| crystal | system | theory | remark | nuclear quadrupole coupling constant C_Q of ¹⁷O [MHz] |
|---|---|---|---|---|
| amorphous InGaZnO4 of low density (4.75 g/cm³) | O atom (bonded to 2 Ga and 1 Zn at 1.82 to 2.10 Å), defect-free, quenched sample 8 | HSE06 on r²SCAN geometries | such values missed their lab check; a learned potential made the glass | 5.06 |